Computed values

We ran r2SCAN+rVV10 on a Co (0001) coating on SnO$_{2}$ (101) and found that its interfacial distance is 1.49 Å.